{"formula": "Tl3CdFe2F9", "sg": "#5", "xc": "r2SCAN+U", "mean atomic spin moment of iron including its induced spin density [μB]": 4}
{"formula": "AgCu5Cl12", "sg": "#2", "xc": "r2SCAN+U+rVV10", "mean atomic spin moment of silver including its induced spin density [μB]": 1}
{"formula": "TiVP2", "sg": "#164", "xc": "r²SCAN", "mean atomic spin moment of vanadium including its induced spin density [μB]": 1.98}
{"formula": "Pb5CuBr12", "sg": "C2/m", "xc": "r2SCAN+U+rVV10", "mean atomic spin moment of copper including its induced spin density [μB]": 1}
{"formula": "Tl3CrF6", "sg": "P21/c", "xc": "r2SCAN+U", "mean atomic spin moment of chromium including its induced spin density [μB]": 3}
{"formula": "YMnCrO6", "sg": "#163", "xc": "r2SCAN+U", "mean atomic spin moment of manganese including its induced spin density [μB]": 3, "mean atomic spin moment of chromium including its induced spin density [μB]": 1}
{"formula": "K2Mn(SO4)F3", "sg": "Pbcn", "xc": "r2SCAN+U", "mean atomic spin moment of manganese including its induced spin density [μB]": 4}
{"formula": "K2Ni(H2P2O7)2·2H2O", "sg": "#2", "xc": "r2SCAN+U", "mean atomic spin moment of nickel including its induced spin density [μB]": 2}
{"formula": "V(C4O4)F·2H2O", "sg": "P21/c", "xc": "r2SCAN+U+rVV10", "mean atomic spin moment of vanadium including its induced spin density [μB]": 2}
{"formula": "SrMn(SeO4)2", "sg": "#148", "xc": "r2SCAN+U", "mean atomic spin moment of manganese including its induced spin density [μB]": 5}
{"formula": "CaNi2RuO6", "sg": "#146", "xc": "r²SCAN", "mean atomic spin moment of ruthenium including its induced spin density [μB]": 2.67}
{"formula": "CrCoNi2", "sg": "#119", "xc": "r²SCAN", "mean atomic spin moment of chromium including its induced spin density [μB]": 2.54, "mean atomic spin moment of cobalt including its induced spin density [μB]": 1.93}
{"formula": "K3Gd(PO4)2", "sg": "#11", "xc": "r²SCAN", "mean atomic spin moment of gadolinium including its induced spin density [μB]": 7}
{"formula": "Rb3Na3MnBr8", "sg": "R-3m", "xc": "r2SCAN+U+rVV10", "mean atomic spin moment of manganese including its induced spin density [μB]": 5}
{"formula": "Fr3KCd2F9", "sg": "#164", "xc": "r²SCAN", "mean atomic spin moment of cadmium including its induced spin density [μB]": 0.17}
{"formula": "TaVPt2", "sg": "#65", "xc": "r²SCAN", "remark": "With all its spins parallel, the crystal lies 92 meV per spin above this order in r2SCAN, which is far less than in the model. So its spins don't follow the model, and none of these values can be relied on", "mean atomic spin moment of vanadium including its induced spin density [μB]": 1.59}